DFT results

Crystal, Symmetry, Case, Method, Remark, Result
low-density amorphous InGaZnO4 (4.75 g/cm³), -, "Ga atom (bonded to 4 O; 3.51 Å from the defect) at an O vacancy (charge 0; the missing O was bonded to 2 In and 1 Zn; nearest metals Zn at 1.6 Å, In at 1.9 Å, In at 2.5 Å, Ga at 3.0 Å and Ga at 3.5 Å)", r2SCAN meta-GGA, not checked against measurements; a learned potential made the glass; with the core hole its sign may differ, "Ga 1s XPS binding energy shift (initial-state approximation) referenced to the mean of all Ga sites in the defect-free film 0.27 eV; ΔEB(Ga 1s, initial state) with respect to the same site in the defect-free cell 0.24 eV"
Mo, Im-3m, "in compression along [111], other stresses relaxed", r2SCAN meta-GGA, past the first instability in r2SCAN, transverse strain along [1-10] at 12% compressive strain 4.2 %; transverse strain along [1-10] at 14% compressive strain 5.1 %; transverse strain along [1-10] at 16% compressive strain 6.0 %; transverse strain along [1-10] at 18% compressive strain 7.2 %; transverse strain along [1-10] at 20% compressive strain 8.5 %; transverse strain along [1-10] at 22% compressive strain 9.6 %
OH-terminated 4H-SiC(0001) (one OH per surface Si atom), -, "reaction OH* + aniline → NHPh* + H2O, cell footprint 0.98 nm²", optB88-vdW//r²SCAN+rVV10, not checked against measurements; on the hexagonally stacked one of this polytype's two terraces, "energy of the adsorbed products relative to the separated reactants 0.61 eV; energy of the separated products relative to the separated reactants 1.18 eV; ΔE_rxn (separated reactants → separated products, surface annealed) 1.08 eV; desorption energy of the gaseous by-product 0.57 eV"
"model of the native oxide film on cobalt, wurtzite CoO(0001) with bridging OH at a surface density of 5.7 nm⁻²", -, "inhibitor layer of acetic acid (bound by AcOH + OH* → C2H3O2* + H2O), cell footprint 1.40 nm²", r²SCAN+rVV10, this method missed its lab check on layers' densities and losses, reaction energy per newly adsorbed molecule as the surface density rises from 4.3 to 5 molecules/nm² -1.04 eV; reaction energy per newly adsorbed molecule as the surface density rises from 5 to 5.7 molecules/nm² -0.92 eV
unsupported 6-cation-layer (001) slab cleaved from ferroelectric o-ZrO2 (Pca21), -, "polar axis c, 1×2 cell, with 2 × (OH⁻ added on the positive face and H⁺ added on the negative face), doped with 1 Al for Zr and 1 interstitial H per 53 Å² cell, dopants in the outermost cation layer at the polarization's positive face", PBEsol on r²SCAN+rVV10 geometries, the same calculation in r2SCAN+rVV10 missed its lab check, energy of segregation from the centre of the film (negative if exothermic) -1.229 eV per Al
sandwich of non-crystalline HfO2 between tungsten (110) slabs enriched in oxygen by 6.2 atoms per nm², -, model's only W atom bonded to eight W and two O in the electrode in a stack, PBEsol on r²SCAN geometries, "atoms' shifts narrowly missed their lab check; one small model of the interface; the stack has a lower, rebuilt form", initial-state W 4f core-level shift relative to the average line inside the electrode 0.53 eV
an adatom of Na on free-standing monolayer 1T-SnS2, -, -, HSE06 hybrid DFT, "a shallow level, mostly set by the cell's size; depends on the cell's size; such values missed their lab check", transition level ε(1+/0) measured from the VBM 2.10 eV; transition level ε(1+/0) measured down from the CBM 0.42 eV; CTL (+1/0) w.r.t. vacuum -5.34 eV
the aqueous oxidation of the Si-C bond of SiF3-CH3 (a cluster model of a low-k organosilicate) by H2SO5, -, "3 further explicit waters, etchant at 1 mol/L, its parts already together, multistep oxidation", ωB97M-V/SMD//B3LYP-D4, "this method missed its lab check; in ωB97M-V/SMD it lies below a neighboring minimum, so is no barrier from that side", "ΔG‡(TS1) vs. separated reactants (Si–O formation + H transfer, 25 °C) 71.2 kJ/mol"